LAK with a full core hole on r²SCAN geometries gives an O atom (neighbours Ga at 1.84 Å (which has 4 O), Ga at 1.91 Å (4 O), Ga at 1.96 Å (4 O)) in melt-quenched amorphous InGaZnO$_4$ (quench rate 270 K/ps) (defect-free, quenched sample 3, 1 eV broadening, energy scale calibrated to ZnO's measured peak) (remark: not checked against measurements; a learned potential made the glass) an absolute height of the 1st of 2 peaks in the oxygen K-edge absorption spectrum of 1.31 Mb and an O K-edge XAS peak cross-section (peak 2 of 2) of 0.65 Mb.